Relaxed structures from a DFT study of Sn on Ga's site next to a vacancy of N in GaN (P63mc)

They can include metastable forms and reference structures, such as a clean host or a free molecule. Learned potentials proposed many of the starting structures, and made any amorphous part.

A periodic cell (Ga149N149Sn, charge +2), relaxed in DD-r2SCAN (18.4% exact exchange):
299
Lattice="15.8551 0 0 -7.9275 13.7309 0 0 0 15.4707" pbc="T T T"
Ga 0.002 1.823 0.005
Ga 3.167 1.823 0.005
Ga 6.348 1.824 -0.001
Ga 9.512 1.827 -0.001
Ga 12.677 1.824 -0.001
Ga -1.633 4.563 0.009
Ga 4.803 4.563 0.009
Ga 7.939 4.572 0.001
Ga 11.086 4.572 0.001
Ga -3.212 7.332 0.006
Ga 6.381 7.332 0.006
Ga 9.512 7.327 0
Ga -4.763 10.076 0
Ga -1.608 10.091 0.006
Ga 1.585 10.079 0.02
Ga 4.778 10.091 0.006
Ga 7.933 10.076 0
Ga -3.175 12.82 -0.001
Ga 0.002 12.817 0.001
Ga 3.168 12.817 0.001
Ga 6.345 12.82 -0.001
Ga -0.172 7.407 0.08
Ga 3.342 7.406 0.08
N 0.002 1.841 1.941
N 3.168 1.841 1.941
N 6.341 1.832 1.941
N 9.512 1.831 1.942
N 12.683 1.832 1.941
N -1.588 4.579 1.944
N 4.758 4.579 1.944
N 7.928 4.578 1.943
N 11.097 4.578 1.943
N -3.17 7.324 1.945
N 6.34 7.324 1.945
N 9.512 7.326 1.941
N -4.757 10.072 1.942
N -1.585 10.069 1.944
N 4.754 10.069 1.944
N 7.926 10.072 1.942
N -6.343 12.821 1.94
N -3.173 12.819 1.941
N -0.001 12.815 1.943
N 3.171 12.815 1.943
N 6.342 12.819 1.941
N 1.585 4.606 1.979
N -0.001 7.326 1.964
N 3.171 7.325 1.964
N 1.585 10.069 1.953
Ga 1.585 0.916 2.581
Ga 4.758 0.916 2.579
Ga 7.928 0.916 2.579
Ga 11.096 0.916 2.579
Ga 14.267 0.916 2.579
Ga -0.015 3.656 2.593
Ga 3.185 3.656 2.593
Ga 6.352 3.656 2.584
Ga 9.512 3.659 2.58
Ga 12.673 3.656 2.584
Ga -1.609 6.397 2.606
Ga 1.585 6.431 2.641
Ga 4.779 6.397 2.606
Ga 7.933 6.406 2.583
Ga 11.091 6.406 2.583
Ga -3.177 9.159 2.585
Ga -0.003 9.181 2.607
Ga 3.173 9.181 2.607
Ga 6.347 9.159 2.585
Ga 9.512 9.157 2.58
Ga -4.758 11.903 2.578
Ga -1.588 11.908 2.582
Ga 1.585 11.912 2.586
Ga 4.758 11.908 2.582
Ga 7.928 11.903 2.578
N 1.585 0.918 4.521
N 4.755 0.918 4.52
N 7.927 0.915 4.521
N 11.098 0.915 4.521
N 14.27 0.918 4.52
N 0.001 3.667 4.527
N 3.169 3.667 4.527
N 6.341 3.663 4.523
N 9.512 3.662 4.521
N 12.684 3.663 4.523
N -1.585 6.41 4.535
N 4.755 6.41 4.535
N 7.927 6.409 4.522
N 11.098 6.409 4.522
N -3.172 9.155 4.524
N -0.001 9.155 4.536
N 3.171 9.155 4.536
N 6.341 9.155 4.524
N 9.512 9.155 4.521
N -4.757 11.902 4.52
N -1.587 11.901 4.522
N 1.585 11.9 4.525
N 4.756 11.901 4.522
N 7.927 11.902 4.52
N 1.585 6.419 4.554
Ga -0.001 1.828 5.158
Ga 3.171 1.828 5.158
Ga 6.343 1.829 5.156
Ga 9.512 1.83 5.156
Ga 12.682 1.829 5.156
Ga -1.591 4.574 5.165
Ga 1.585 4.575 5.172
Ga 4.761 4.574 5.165
Ga 7.93 4.577 5.158
Ga 11.095 4.577 5.158
Ga -3.18 7.328 5.163
Ga -0.008 7.33 5.182
Ga 3.178 7.33 5.182
Ga 6.349 7.328 5.163
Ga 9.512 7.326 5.158
Ga -4.76 10.073 5.157
Ga -1.594 10.076 5.164
Ga 1.585 10.077 5.17
Ga 4.763 10.076 5.164
Ga 7.93 10.073 5.157
Ga -6.343 12.815 5.155
Ga -3.173 12.817 5.156
Ga -0.002 12.818 5.159
Ga 3.172 12.818 5.159
Ga 6.343 12.817 5.156
N -0.001 1.83 7.1
N 3.171 1.83 7.1
N 6.342 1.83 7.099
N 9.512 1.83 7.099
N 12.683 1.83 7.099
N -1.588 4.576 7.106
N 1.585 4.578 7.116
N 4.758 4.576 7.106
N 7.928 4.578 7.1
N 11.097 4.578 7.1
N -3.174 7.325 7.104
N -0.002 7.324 7.122
N 3.171 7.324 7.122
N 6.344 7.325 7.104
N 9.512 7.324 7.101
N -4.758 10.07 7.101
N -1.588 10.07 7.105
N 1.585 10.07 7.11
N 4.758 10.07 7.105
N 7.927 10.07 7.101
N -6.343 12.815 7.099
N -3.172 12.815 7.099
N -0.001 12.815 7.102
N 3.171 12.815 7.102
N 6.342 12.815 7.099
Ga 1.585 0.912 7.73
Ga 4.759 0.913 7.731
Ga 7.928 0.915 7.733
Ga 11.097 0.915 7.733
Ga 14.266 0.913 7.731
Ga -0.007 3.655 7.73
Ga 3.177 3.655 7.73
Ga 6.348 3.657 7.732
Ga 9.512 3.659 7.732
Ga 12.677 3.657 7.732
Ga -1.597 6.406 7.733
Ga 1.585 6.408 7.742
Ga 4.766 6.406 7.733
Ga 7.931 6.407 7.734
Ga 11.094 6.407 7.734
Ga -3.176 9.157 7.736
Ga -0.004 9.163 7.736
Ga 3.174 9.163 7.736
Ga 6.345 9.157 7.736
Ga 9.512 9.155 7.733
Ga -4.758 11.901 7.733
Ga -1.587 11.904 7.735
Ga 1.585 11.906 7.736
Ga 4.757 11.904 7.735
Ga 7.927 11.901 7.733
N 1.585 0.913 9.676
N 4.759 0.912 9.676
N 7.928 0.913 9.678
N 11.097 0.913 9.678
N 14.265 0.912 9.676
N -0.009 3.654 9.68
N 3.179 3.654 9.68
N 6.346 3.658 9.677
N 9.512 3.659 9.677
N 12.679 3.658 9.677
N -1.595 6.405 9.682
N 1.585 6.404 9.713
N 4.765 6.405 9.682
N 7.929 6.406 9.679
N 11.096 6.406 9.679
N -3.173 9.154 9.682
N -0.002 9.159 9.686
N 3.172 9.159 9.686
N 6.342 9.154 9.682
N 9.512 9.154 9.679
N -4.757 11.9 9.678
N -1.586 11.9 9.681
N 1.585 11.899 9.682
N 4.755 11.9 9.681
N 7.927 11.9 9.678
Ga -0.005 1.815 10.302
Ga 3.174 1.815 10.302
Ga 6.345 1.826 10.308
Ga 9.512 1.829 10.309
Ga 12.68 1.826 10.308
Ga 1.585 4.543 10.267
Ga -1.599 4.572 10.3
Ga 4.769 4.572 10.3
Ga 7.932 4.575 10.307
Ga 11.093 4.575 10.307
Ga -3.184 7.326 10.31
Ga -0.026 7.334 10.275
Ga 3.196 7.334 10.275
Ga 6.354 7.326 10.31
Ga 9.512 7.325 10.309
Ga -4.76 10.071 10.31
Ga -1.594 10.075 10.312
Ga 1.585 10.076 10.311
Ga 4.764 10.075 10.312
Ga 7.93 10.071 10.31
Ga -6.343 12.811 10.309
Ga -3.172 12.813 10.309
Ga -0.001 12.817 10.311
Ga 3.171 12.817 10.311
Ga 6.342 12.813 10.309
N -0.003 1.821 12.251
N 3.173 1.821 12.251
N 6.343 1.827 12.255
N 9.512 1.828 12.255
N 12.682 1.827 12.255
N 1.585 4.547 12.26
N -1.597 4.577 12.25
N 4.766 4.577 12.25
N 7.93 4.577 12.254
N 11.095 4.577 12.254
N -3.174 7.324 12.259
N -0.012 7.322 12.266
N 3.182 7.322 12.266
N 6.343 7.324 12.259
N 9.512 7.325 12.255
N -4.757 10.069 12.258
N -1.585 10.064 12.263
N 1.585 10.063 12.263
N 4.755 10.064 12.263
N 7.927 10.069 12.258
N -6.343 12.815 12.256
N -3.171 12.812 12.257
N 0 12.811 12.258
N 3.17 12.811 12.258
N 6.341 12.812 12.256
Ga 1.585 6.398 12.594
Ga 1.585 0.909 12.886
Ga 4.762 0.907 12.887
Ga 7.93 0.912 12.888
Ga 11.095 0.912 12.888
Ga 14.262 0.907 12.887
Ga -0.037 3.636 12.857
Ga 3.206 3.636 12.857
Ga 6.357 3.653 12.883
Ga 9.512 3.657 12.886
Ga 12.668 3.653 12.883
Ga -1.609 6.397 12.88
Ga 4.779 6.397 12.88
Ga 7.934 6.405 12.884
Ga 11.09 6.405 12.884
Ga -3.178 9.156 12.889
Ga -0.002 9.167 12.883
Ga 3.172 9.167 12.883
Ga 6.348 9.156 12.889
Ga 9.512 9.155 12.888
Ga -4.758 11.9 12.888
Ga -1.586 11.903 12.886
Ga 1.585 11.905 12.89
Ga 4.756 11.903 12.886
Ga 7.928 11.9 12.888
N 1.585 0.926 14.832
N 4.754 0.923 14.834
N 7.929 0.91 14.833
N 11.096 0.91 14.833
N 14.271 0.923 14.834
N -0.035 3.671 14.813
N 3.204 3.671 14.813
N 6.357 3.656 14.83
N 9.512 3.656 14.832
N 12.668 3.656 14.83
N -1.597 6.399 14.834
N 4.767 6.399 14.834
N 7.933 6.402 14.832
N 11.092 6.402 14.832
N 0.01 9.14 14.836
N 3.159 9.14 14.837
N -3.171 9.153 14.837
N 6.34 9.153 14.837
N 9.512 9.155 14.834
N -4.757 11.904 14.834
N -1.584 11.902 14.834
N 1.585 11.889 14.837
N 4.754 11.902 14.834
N 7.927 11.904 14.834
Sn 1.585 4.851 15.373
Ga -6.343 12.817 15.469

A periodic cell (Ga149N149Sn), relaxed in DD-r2SCAN (18.4% exact exchange):
299
Lattice="15.8551 0 0 -7.9275 13.7309 0 0 0 15.4707" pbc="T T T"
Ga 9.512 1.828 0
Ga 12.684 1.828 -0.001
Ga -1.587 4.578 0.004
Ga 7.928 4.575 0.003
Ga 11.098 4.572 0.008
Ga -3.17 7.33 0.017
Ga 0 7.326 0.01
Ga 3.17 7.326 0.005
Ga 6.34 7.326 0.009
Ga 9.513 7.33 0.016
Ga -1.59 10.072 0.007
Ga 1.584 10.07 0.008
Ga 4.756 10.07 0.008
Ga 7.933 10.072 0.005
Ga 3.17 12.813 0
N -0.008 1.846 1.932
N 3.17 1.845 1.924
N 6.349 1.844 1.931
N 9.513 1.831 1.944
N 12.682 1.832 1.943
N -1.592 4.588 1.947
N 1.582 4.587 1.942
N 4.758 4.587 1.942
N 7.932 4.584 1.945
N 11.098 4.577 1.95
N 3.17 7.329 1.95
N -4.758 10.096 1.937
N -6.363 12.844 1.91
N -3.15 12.842 1.91
N 0.001 12.818 1.941
N 3.17 12.815 1.945
N 6.338 12.819 1.94
N -3.175 7.345 1.964
N -0.003 7.333 1.955
N 6.342 7.332 1.952
N 9.518 7.343 1.965
N -1.598 10.074 1.955
N 1.58 10.07 1.955
N 4.759 10.071 1.954
N 7.939 10.074 1.956
Ga -4.757 11.95 2.507
Ga 1.581 0.938 2.558
Ga 4.759 0.937 2.557
Ga 7.925 0.918 2.574
Ga 11.098 0.915 2.578
Ga 14.27 0.919 2.573
Ga -0.004 3.673 2.574
Ga 3.17 3.673 2.57
Ga 6.344 3.671 2.574
Ga 9.512 3.661 2.58
Ga 12.684 3.661 2.579
Ga -1.591 6.419 2.585
Ga 1.582 6.416 2.582
Ga 4.757 6.416 2.582
Ga 7.928 6.415 2.575
Ga 11.102 6.409 2.579
Ga -3.194 9.18 2.609
Ga -0.012 9.163 2.593
Ga 3.17 9.159 2.586
Ga 6.351 9.162 2.588
Ga 9.535 9.179 2.609
Ga -1.588 11.907 2.573
Ga 1.583 11.903 2.58
Ga 4.756 11.903 2.58
Ga 7.929 11.91 2.568
N -4.757 12.048 4.404
N 7.924 0.915 4.52
N 11.098 0.911 4.523
N 14.271 0.917 4.518
N 1.574 0.966 4.498
N 4.765 0.965 4.497
N -0.007 3.682 4.518
N 3.17 3.686 4.515
N 6.346 3.679 4.517
N 9.511 3.657 4.524
N 12.686 3.656 4.523
N -1.597 6.423 4.527
N 1.58 6.423 4.527
N 4.759 6.422 4.527
N 7.929 6.414 4.516
N 11.105 6.396 4.52
N -0.025 9.167 4.543
N 3.17 9.162 4.533
N 6.361 9.165 4.538
N -1.591 11.903 4.519
N 1.582 11.9 4.525
N 4.758 11.9 4.525
N 7.93 11.908 4.513
N -3.228 9.196 4.57
N 9.565 9.189 4.577
Ga 3.17 1.855 5.14
Ga 9.524 7.315 5.129
Ga -6.355 12.871 5.113
Ga -3.158 12.87 5.112
Ga 9.511 1.824 5.155
Ga 12.684 1.824 5.155
Ga -0.009 1.853 5.15
Ga 6.349 1.85 5.15
Ga -1.593 4.587 5.156
Ga 1.581 4.59 5.154
Ga 4.759 4.589 5.154
Ga 7.932 4.582 5.157
Ga 11.1 4.565 5.155
Ga -3.187 7.341 5.16
Ga -0.01 7.331 5.163
Ga 3.17 7.33 5.16
Ga 6.349 7.329 5.16
Ga -1.626 10.075 5.182
Ga 1.574 10.071 5.162
Ga 4.765 10.071 5.162
Ga 7.957 10.08 5.163
Ga -4.748 10.297 5.232
Ga -0.006 12.813 5.155
Ga 3.17 12.811 5.158
Ga 6.345 12.816 5.152
N -0.006 1.837 7.095
N 6.345 1.833 7.095
N 9.508 1.801 7.1
N 12.687 1.801 7.099
N 3.171 1.851 7.086
N 7.92 4.544 7.101
N 11.103 4.511 7.1
N -1.582 4.55 7.101
N 1.583 4.585 7.1
N 4.759 4.584 7.1
N -3.156 7.23 7.1
N 9.5 7.17 7.065
N -0.006 7.318 7.109
N 3.171 7.325 7.104
N 6.35 7.319 7.107
N -1.7 10.029 7.137
N 8.021 10.049 7.123
N 1.561 10.057 7.108
N 4.782 10.056 7.109
N -0.015 12.788 7.101
N 3.169 12.795 7.103
N 6.349 12.796 7.098
N -6.371 12.871 7.059
N -3.143 12.866 7.058
Ga -4.753 11.87 7.478
Ga 1.588 0.937 7.723
Ga 4.752 0.933 7.723
Ga 7.916 0.895 7.729
Ga 11.097 0.895 7.734
Ga 14.278 0.9 7.729
Ga 9.504 3.628 7.736
Ga 12.695 3.625 7.737
Ga 0.006 3.656 7.735
Ga 3.171 3.674 7.729
Ga 6.334 3.651 7.735
Ga 11.112 6.318 7.738
Ga -1.566 6.367 7.744
Ga 1.586 6.413 7.739
Ga 4.757 6.413 7.738
Ga 7.905 6.363 7.745
Ga -0.04 9.146 7.743
Ga 6.385 9.144 7.746
Ga 3.171 9.153 7.736
Ga -1.619 11.884 7.728
Ga 1.576 11.889 7.737
Ga 4.762 11.89 7.737
Ga 7.951 11.905 7.726
Ga -3.244 9.008 7.84
Sn 9.862 9.114 7.753
N -4.757 11.836 9.547
N 1.591 0.904 9.667
N 4.75 0.904 9.667
N 7.923 0.904 9.674
N 11.098 0.904 9.679
N 14.273 0.905 9.674
N 9.509 3.646 9.682
N 12.687 3.646 9.683
N 0.005 3.651 9.68
N 3.171 3.661 9.674
N 6.336 3.65 9.68
N -1.582 6.389 9.69
N 1.585 6.405 9.684
N 4.758 6.406 9.683
N 7.924 6.389 9.69
N 11.096 6.385 9.688
N 0.001 9.145 9.685
N 6.343 9.146 9.686
N 3.171 9.15 9.68
N -1.588 11.885 9.673
N 1.583 11.892 9.681
N 4.758 11.893 9.681
N 7.928 11.888 9.67
N -3.147 9.121 9.765
N 9.492 9.129 9.824
Ga 0.005 1.817 10.307
Ga 3.171 1.827 10.301
Ga 6.336 1.816 10.307
Ga 9.51 1.815 10.312
Ga 12.686 1.815 10.313
Ga -1.581 4.558 10.321
Ga 1.586 4.573 10.313
Ga 4.755 4.573 10.313
Ga 7.922 4.557 10.32
Ga 11.098 4.552 10.323
Ga -0.001 7.315 10.322
Ga 3.171 7.32 10.317
Ga 6.343 7.316 10.324
Ga -1.571 10.064 10.333
Ga 1.586 10.062 10.315
Ga 4.755 10.062 10.315
Ga 7.907 10.071 10.343
Ga -6.317 12.787 10.259
Ga -3.195 12.787 10.258
Ga -0.007 12.806 10.308
Ga 3.17 12.805 10.314
Ga 6.347 12.809 10.309
Ga -3.169 7.282 10.353
Ga 9.507 7.277 10.363
Ga -4.738 10.064 10.356
N 3.171 1.832 12.244
N 6.342 1.825 12.25
N -6.333 12.805 12.221
N -3.18 12.806 12.221
N -0.001 1.826 12.25
N 9.512 1.823 12.257
N 12.683 1.823 12.258
N -1.586 4.57 12.264
N 1.585 4.576 12.257
N 4.756 4.576 12.257
N 7.927 4.57 12.264
N 11.098 4.566 12.267
N -3.173 7.306 12.288
N -0.002 7.32 12.267
N 3.171 7.322 12.262
N 6.344 7.32 12.268
N 9.514 7.303 12.295
N -4.75 10.07 12.286
N -1.579 10.065 12.273
N 1.585 10.064 12.261
N 4.756 10.064 12.261
N 7.919 10.069 12.281
N -0.002 12.81 12.253
N 3.17 12.808 12.259
N 6.343 12.811 12.254
Ga 1.588 0.908 12.866
Ga 4.754 0.908 12.866
Ga 7.926 0.909 12.887
Ga 11.098 0.908 12.892
Ga 14.27 0.91 12.888
Ga 0.002 3.656 12.89
Ga 3.171 3.66 12.887
Ga 6.339 3.655 12.89
Ga 9.511 3.651 12.896
Ga 12.685 3.652 12.897
Ga -1.582 6.398 12.909
Ga 1.585 6.406 12.896
Ga 4.755 6.406 12.896
Ga 7.922 6.397 12.912
Ga 11.1 6.391 12.922
Ga -3.164 9.146 12.903
Ga 9.51 9.148 12.896
Ga 0.003 9.151 12.904
Ga 3.17 9.152 12.897
Ga 6.338 9.151 12.907
Ga -4.756 11.904 12.892
Ga -1.591 11.899 12.881
Ga 1.583 11.895 12.892
Ga 4.758 11.895 12.892
Ga 7.932 11.902 12.885
N 1.584 0.923 14.811
N 4.757 0.922 14.812
N 7.928 0.914 14.831
N 11.098 0.913 14.836
N 14.268 0.915 14.832
N -0.001 3.666 14.834
N 3.17 3.668 14.83
N 6.342 3.665 14.833
N 9.513 3.659 14.84
N 12.684 3.66 14.84
N 1.584 6.412 14.841
N 4.756 6.412 14.84
N -3.171 9.154 14.844
N -0.002 9.156 14.848
N 3.17 9.156 14.843
N 6.342 9.156 14.85
N 9.514 9.155 14.841
N -4.757 11.91 14.833
N -1.585 11.9 14.826
N 1.585 11.898 14.837
N 4.756 11.899 14.837
N 7.926 11.901 14.829
N -1.586 6.41 14.851
N 7.927 6.409 14.854
N 11.099 6.406 14.862
Ga -6.35 12.828 15.449
Ga -3.163 12.827 15.449
Ga -0.001 1.834 15.459
Ga 3.171 1.835 15.45
Ga 6.342 1.834 15.459
Ga 1.584 4.58 15.469
Ga 4.756 4.58 15.468
Ga -4.757 10.075 15.466
Ga -0.001 12.815 15.467
Ga 6.341 12.816 15.467

A periodic cell (Ga149N149Sn, charge +2), relaxed in r2SCAN:
299
Lattice="15.919 0 0 -7.9595 13.7863 0 0 0 15.5531" pbc="T T T"
Ga 0.003 1.831 0.006
Ga 3.179 1.831 0.006
Ga 6.374 1.831 0.001
Ga 9.551 1.834 0
Ga 12.728 1.831 0.001
Ga -1.641 4.581 0.01
Ga 4.823 4.581 0.01
Ga 7.971 4.59 0.002
Ga 11.13 4.59 0.002
Ga -3.224 7.362 0.008
Ga 6.406 7.362 0.008
Ga 9.551 7.357 0.001
Ga -4.783 10.117 0.001
Ga -1.614 10.13 0.008
Ga 1.591 10.119 0.021
Ga 4.797 10.13 0.008
Ga 7.965 10.117 0.001
Ga -6.368 12.869 -0.001
Ga -3.188 12.871 0
Ga 0.002 12.868 0.003
Ga 3.181 12.868 0.003
Ga 6.371 12.871 0
Ga -0.166 7.432 0.079
Ga 3.349 7.432 0.079
N 0.002 1.848 1.951
N 3.181 1.848 1.951
N 6.367 1.839 1.951
N 9.551 1.838 1.951
N 12.734 1.839 1.951
N -1.595 4.598 1.953
N 1.591 4.626 1.991
N 4.778 4.598 1.953
N 7.96 4.597 1.952
N 11.142 4.597 1.952
N -3.184 7.354 1.955
N -0.002 7.356 1.975
N 3.184 7.356 1.975
N 6.366 7.354 1.955
N 9.551 7.355 1.952
N -4.776 10.113 1.952
N -1.592 10.11 1.954
N 1.591 10.11 1.963
N 4.774 10.11 1.954
N 7.959 10.113 1.952
N -6.368 12.873 1.95
N -3.186 12.871 1.95
N -0.001 12.867 1.953
N 3.183 12.867 1.953
N 6.368 12.871 1.95
Ga 1.591 0.92 2.596
Ga 4.777 0.92 2.594
Ga 7.96 0.92 2.594
Ga 11.141 0.92 2.594
Ga 14.324 0.92 2.594
Ga -0.015 3.672 2.606
Ga 3.198 3.672 2.606
Ga 6.378 3.671 2.599
Ga 9.551 3.674 2.595
Ga 12.724 3.671 2.599
Ga -1.616 6.423 2.62
Ga 4.798 6.423 2.62
Ga 7.966 6.432 2.598
Ga 11.136 6.432 2.598
Ga -3.19 9.196 2.6
Ga -0.003 9.219 2.621
Ga 3.186 9.219 2.621
Ga 6.373 9.196 2.6
Ga 9.551 9.194 2.595
Ga -4.778 11.952 2.594
Ga -1.595 11.957 2.597
Ga 1.591 11.96 2.601
Ga 4.777 11.957 2.597
Ga 7.96 11.952 2.594
Ga 1.591 6.457 2.656
N 1.591 0.922 4.544
N 4.774 0.922 4.543
N 7.959 0.919 4.544
N 11.143 0.919 4.544
N 14.327 0.922 4.543
N 0.001 3.682 4.55
N 3.182 3.682 4.55
N 6.367 3.678 4.546
N 9.551 3.676 4.545
N 12.735 3.678 4.546
N 7.959 6.434 4.546
N 11.143 6.434 4.546
N -3.185 9.192 4.547
N 6.367 9.192 4.547
N 9.551 9.192 4.545
N -1.593 11.95 4.546
N 1.591 11.949 4.549
N 4.776 11.95 4.546
N -4.777 11.95 4.544
N 7.959 11.95 4.544
N -1.592 6.436 4.558
N 1.591 6.445 4.578
N 4.774 6.436 4.558
N -0.001 9.193 4.559
N 3.184 9.193 4.559
Ga -0.001 1.835 5.186
Ga 3.184 1.835 5.186
Ga 6.368 1.837 5.185
Ga 9.551 1.838 5.185
Ga 12.733 1.837 5.185
Ga -1.598 4.593 5.192
Ga 1.591 4.594 5.199
Ga 4.78 4.593 5.192
Ga 7.962 4.596 5.187
Ga 11.14 4.596 5.187
Ga -3.192 7.357 5.191
Ga -0.009 7.36 5.209
Ga 3.191 7.36 5.209
Ga 6.375 7.357 5.191
Ga 9.551 7.356 5.187
Ga -4.779 10.113 5.186
Ga -1.6 10.117 5.192
Ga 1.591 10.118 5.197
Ga 4.782 10.117 5.192
Ga 7.962 10.113 5.186
Ga -6.368 12.867 5.184
Ga -3.186 12.869 5.185
Ga -0.002 12.87 5.188
Ga 3.184 12.87 5.188
Ga 6.369 12.869 5.185
N -0.001 1.837 7.137
N 3.184 1.837 7.137
N 6.368 1.837 7.136
N 9.551 1.837 7.136
N 12.734 1.837 7.136
N -1.594 4.595 7.142
N 4.777 4.595 7.142
N 7.96 4.596 7.137
N 11.142 4.596 7.137
N -3.187 7.355 7.141
N 6.369 7.355 7.141
N 9.551 7.354 7.138
N -4.777 10.111 7.138
N -1.594 10.111 7.142
N 1.591 10.111 7.146
N 4.777 10.111 7.142
N 7.959 10.111 7.138
N -6.368 12.867 7.136
N -3.185 12.867 7.136
N -0.001 12.866 7.139
N 3.183 12.866 7.139
N 6.367 12.867 7.136
N 1.591 4.596 7.151
N -0.002 7.354 7.157
N 3.185 7.354 7.157
Ga 1.591 0.916 7.772
Ga 4.778 0.917 7.773
Ga 7.96 0.919 7.775
Ga 11.141 0.919 7.775
Ga 14.323 0.917 7.773
Ga -0.007 3.67 7.771
Ga 3.19 3.67 7.771
Ga 6.373 3.672 7.774
Ga 9.551 3.674 7.774
Ga 12.728 3.672 7.774
Ga -1.603 6.432 7.774
Ga 1.591 6.434 7.781
Ga 4.785 6.432 7.774
Ga 7.963 6.433 7.776
Ga 11.139 6.433 7.776
Ga -3.188 9.193 7.778
Ga -0.004 9.2 7.778
Ga 3.186 9.2 7.778
Ga 6.371 9.193 7.778
Ga 9.551 9.192 7.776
Ga -4.777 11.949 7.775
Ga 7.959 11.949 7.775
Ga -1.594 11.951 7.777
Ga 1.591 11.954 7.778
Ga 4.776 11.951 7.777
N 1.591 0.917 9.726
N 4.779 0.915 9.727
N 7.96 0.917 9.728
N 11.142 0.917 9.728
N 14.323 0.915 9.727
N -0.009 3.669 9.73
N 3.191 3.669 9.73
N 6.372 3.673 9.727
N 9.551 3.673 9.727
N 12.73 3.673 9.727
N -1.601 6.431 9.732
N 4.784 6.431 9.732
N 7.961 6.432 9.73
N 11.141 6.432 9.73
N -3.185 9.191 9.733
N -0.002 9.195 9.736
N 3.185 9.195 9.736
N 6.368 9.191 9.733
N 9.551 9.191 9.73
N -4.776 11.948 9.729
N -1.592 11.947 9.732
N 1.591 11.947 9.733
N 4.775 11.947 9.732
N 7.959 11.948 9.729
N 1.591 6.43 9.759
Ga 1.591 4.563 10.322
Ga -0.024 7.362 10.33
Ga 3.207 7.362 10.33
Ga -0.005 1.823 10.357
Ga 3.187 1.823 10.357
Ga 6.37 1.833 10.364
Ga 9.551 1.836 10.365
Ga 12.731 1.833 10.364
Ga -1.605 4.59 10.356
Ga 4.788 4.59 10.356
Ga 7.964 4.593 10.363
Ga 11.138 4.593 10.363
Ga -3.196 7.356 10.365
Ga 6.379 7.356 10.365
Ga 9.551 7.354 10.365
Ga -4.779 10.112 10.366
Ga -1.6 10.115 10.368
Ga 1.591 10.116 10.367
Ga 4.783 10.115 10.368
Ga 7.962 10.112 10.366
Ga -6.368 12.863 10.365
Ga -3.185 12.865 10.365
Ga -0.001 12.868 10.367
Ga 3.183 12.868 10.367
Ga 6.367 12.865 10.365
N -0.003 1.828 12.315
N 3.186 1.828 12.315
N 6.368 1.834 12.319
N 9.551 1.835 12.32
N 12.733 1.834 12.319
N -1.604 4.595 12.314
N 1.591 4.564 12.323
N 4.786 4.595 12.314
N 7.962 4.595 12.318
N 11.139 4.595 12.318
N -3.186 7.353 12.323
N -0.012 7.351 12.33
N 3.195 7.351 12.33
N 6.369 7.353 12.323
N 9.551 7.355 12.32
N -4.776 10.11 12.322
N -1.591 10.105 12.327
N 1.591 10.104 12.328
N 4.774 10.105 12.327
N 7.959 10.11 12.322
N -6.368 12.867 12.32
N -3.183 12.863 12.321
N 0 12.863 12.322
N 3.182 12.863 12.322
N 6.366 12.863 12.321
Ga 1.591 6.423 12.675
Ga -0.037 3.651 12.926
Ga 3.22 3.651 12.926
Ga -1.616 6.423 12.949
Ga 4.798 6.423 12.949
Ga 1.591 0.913 12.955
Ga 4.782 0.911 12.957
Ga 7.962 0.916 12.957
Ga 11.14 0.916 12.957
Ga 14.32 0.911 12.957
Ga 6.383 3.668 12.953
Ga 9.551 3.671 12.956
Ga 12.719 3.668 12.953
Ga 7.966 6.431 12.954
Ga 11.135 6.431 12.954
Ga -3.191 9.193 12.959
Ga -0.002 9.203 12.953
Ga 3.184 9.203 12.953
Ga 6.373 9.193 12.959
Ga 9.551 9.192 12.958
Ga -4.777 11.948 12.958
Ga 7.96 11.948 12.958
Ga -1.592 11.95 12.956
Ga 1.591 11.952 12.96
Ga 4.775 11.95 12.956
N 1.591 0.93 14.91
N 4.773 0.927 14.912
N 7.961 0.914 14.911
N 11.141 0.914 14.911
N 14.329 0.927 14.912
N -0.037 3.685 14.89
N 3.22 3.685 14.89
N 6.383 3.671 14.908
N 9.551 3.671 14.91
N 12.719 3.671 14.908
N -1.605 6.424 14.911
N 4.787 6.424 14.911
N 7.964 6.428 14.91
N 11.137 6.428 14.91
N -3.184 9.19 14.915
N 0.011 9.176 14.914
N 3.172 9.176 14.914
N 6.367 9.19 14.915
N 9.551 9.192 14.913
N -1.59 11.949 14.912
N 1.591 11.936 14.915
N 4.773 11.949 14.912
N -4.776 11.952 14.912
N 7.959 11.952 14.912
Sn 1.591 4.879 15.453
